Calculated properties

r2SCAN gives Lu6As3Sb2Bi (#12) a Lu-site bond length averaged over the 6 nearest neighbours of 2.953 Å.